Calculations on Cu on Hf's site in monoclinic HfO2 (space group P21/c) (net spin 1 μB at charge -2 and 0 μB at charge -3) with HSE06 hybrid DFT (remark: such barriers missed their lab check, and real ones can be far lower) yield a classical electron capture barrier at charge -2 from the configuration coordinate diagram of 0.02 eV and a Marcus-theory energy barrier to electron capture, initial charge -2 of 0.01 eV.